Calculated properties

crystal  space group  case  theory  remark  formation energy from the elements [eV per atom]
Cs2BiSbTe4  Pm, no. 6  superlattice period 1 + 1  rMS-RPBEl  -  -0.55
ordered TaVGe0.5Si0.5  P4mm, no. 99  -  SevenNet-0 (machine-learned potential)  -  -0.51
CaGeN  P4/nmm, no. 129  -  MACE-MPA-0 (machine-learned potential)  -  -0.70
ordered Li0.5Na0.5NbSe3  Amm2, no. 38  -  GGA-PBEsol  -  -0.61
Pd-Au-In compound PdAuIn3  P2/c, no. 13  superlattice period 2 + 2  r²SCAN  -  -0.37
Zr3SiC  Cmcm  -  GGA-PBEsol  -  -0.87
Ni-Pt-Al compound NiPtAl4  Pmmn, no. 59  superlattice period 2 + 2  MACE-MPA-0 (machine-learned potential)  -  -0.67
InSb2Se  -  isolated sheet  HSE06+D3(BJ)  doubtful: it includes the strain energy of another functional's geometry  -0.03
La-Y-Rh-In compound LaYRh2In4  C2/m, no. 12  superlattice period 2 + 2  PET-OMat-S (machine-learned potential)  -  -0.64
zinc hafnium tin oxide (Zn2HfSnO6)  R3, no. 146  superlattice period 1 + 1  HSE  -  -2.22
cesium scandium oxide (CsScO2)  R-3m, no. 166  -  HSE  -  -2.64
BaSrOTe  Pma2, no. 28  superlattice period 2 + 2  MACE-MPA-0+D3(BJ) (machine-learned potential)  -  -2.30
AlGaS2Te  Imm2  1 + 1 superlattice  AM05  -  -0.74
orthorhombic RuB2  -  -  TM  -  -0.31
ordered TiCoSi0.5Ge0.5  Pmc21, no. 26  superlattice period 4 + 4  GGA-PBEsol  -  -0.79
ordered Cs0.5K0.5TlPb  P4mm, no. 99  -  PET-OMat-S (machine-learned potential)  -  -0.15
Ti2W2Co2CuAg  Pm, no. 6  superlattice period 2 + 2  GGA-PBEsol  -  0.08
Ni2BC  Amm2, no. 38  superlattice period 3 + 3  PET-OMat-S (machine-learned potential)  -  0.19
Sc-Au-Tl compound Sc2AuTl  P4/mmm, no. 123  -  r2SCAN+SOC  -  -0.66
Ti-Co-Al compound Ti2CoAl2  I4mm, no. 107  -  GAM  -  -0.38
Mo-Ir compound MoIr3  P63/mmc, no. 194  -  r²SCAN  -  -0.36
Mg-Y-Ag compound Mg2YAg  F-43m, no. 216  -  r2SCAN-L  doubtful: it includes the strain energy of another functional's geometry  -0.17
Ti-In compound Ti2In  Cmcm, no. 63  -  PET-OMat-S (machine-learned potential)  -  -0.15
Sc2SnS  R-3m  -  PET-MAD-S 1.6 (machine-learned potential)  -  -1.39